Simulation summary

- ScRh2Ni (P4/mmm): DFT (PBEsol) volume per atom 13.8 A^3/atom
- SbTeCl (C2/m): r2SCAN+D3(BJ) (remark: without LO-TO splitting) highest Γ-point phonon frequency 192 1/cm
- cadmium selenide (R3m), -3% uniaxial strain along [1-100], other dimensions held: hybrid DFT (HSE06) lowest zone-centre optic mode frequency (negative when imaginary) 23.97 1/cm
- CuAl2AsS2 (I-4m2): DFT-LDA ΔHf -0.79 eV per atom
- Sr2Ca4Te5Se (C2/m): hybrid DFT (HSE06) (remark: doubtful: it includes the strain energy of another functional's geometry) mixing enthalpy with respect to Immm SrCa2Te3 and Immm SrCa2Se3 10.09 meV per atom
- CaRhAl4Si2 (P4/mmm), on the lattice of SrRhAl4Si2: DFT (r2SCAN) basal-plane ρe-ph at 300 K 24.94 μΩ cm, ρc (phonon-limited, 300 K) 43.72 μΩ cm, electron-phonon coupling strength λ 0.345, electron mean free path at 300 K 10.08 nm
- Pb2ZnSnS4 (Pmm2): hybrid DFT (HSE06) (remark: doubtful: it includes the strain energy of another functional's geometry) ΔHf -0.47 eV per atom
- Zr6CuP2 (P-62m): DFT (r2SCAN) a 7.314 Å, unit-cell parameter c 3.676 Å, crystal density 6.560 g/cm³, mean NN distance 2.735 Å
- Rb2ZnSnTe4 (I-42m), on the lattice of Rb2ZnGeTe4: hybrid DFT (HSE06) mean NN distance 2.929 Å, ⟨dNN⟩ (Sn site, 4-fold coordination) 2.757 Å
- CaTaIr2Al (I-4m2): DFT (PBEsol) resistivity–mean free path product in the basal plane 15.28 10⁻¹⁶ Ω m², ρ × λ parallel to the c axis 13.19 10⁻¹⁶ Ω m², ν (Hill average) 0.378, vL (polycrystal) 4.265 km s⁻¹, polycrystalline transverse sound velocity 1.890 km s⁻¹, Debye temperature derived from elastic moduli 238.2 K
- tetragonal KN3 (I4/mcm), -1% uniaxial strain along [100]: GW (G0W0@HSE06) calculated E_gap 7.60 eV
- VWMoSi6 (Fmm2): DFT (PBEsol) Debye temperature derived from elastic moduli 681.7 K